Formula, Case, Functional, Remark, Harmonic vibrational frequency [cm⁻¹], Harmonic frequency ω of the deuterated analog (D for H) [cm⁻¹]
hydroxylated (101) face of α-cristobalite SiO₂ with 4.9 OH nm⁻² present as single silanols, "band of the Si-O stretch of OH bonded to Si (one mode per cell) at the reacting site after the step O-HfCl3* + H2S → O-HfCl2(SH)* + HCl (earlier: HfCl4 binds at O-H and loses Cl as HCl), 1.6 nm² per periodic cell", r2SCAN+rVV10, such values missed their lab check in r2SCAN+rVV10; the product may have lower forms, 950, 956